Calculated properties

compound & method & remark & thermochemical threshold E_th(0 K) [eV] \\
\hline
process SiHI(g) + e⁻ → SiH(g) + I⁺(g) + 2e⁻ & r2SCAN-D4//ωB97X-D3(BJ) & not checked against measurements & 13.42 \\
gas-phase dissociative electron attachment e⁻ + HfCp(OH)2 → Hf(OH)2 + Cp⁻ & PBE0-D3(BJ)//ωB97X-D3(BJ) & not checked against measurements & 2.58 \\